First-principles data

* CdHg4ZnS6 (Cm): Stillinger-Weber (force field) (remark: without LO-TO splitting) highest-frequency Γ mode without LO–TO splitting 411 cm-1